InGa3As4 [P-43m, #215], biaxial ε∥ = +2.4%, (001) plane by PBEsol (remark: doubtful) => energy relative to the unstrained cell 7.815 meV/atom